compound, symmetry, theory, DD-r2SCANH minimum direct gap minus fundamental gap [eV]
AgCu2PS4, Pmn21, DD-r2SCANH with spin-orbit coupling, 0.15